Simulation summary

r2SCAN on r2SCAN+rVV10 geometries gives the adsorbed product of the step O-H* + SiMe3(OEt) → O-SiMe2(OEt)* + CH4 on (101) face of alpha-cristobalite SiO₂ carrying 4.9 hydroxyls per square nanometre as single silanols (coverage 0.61 per nm²) (remark: the product may have lower forms) an adsorbate-induced vacuum level shift relative to the adsorbate-free surface of -0.68 eV.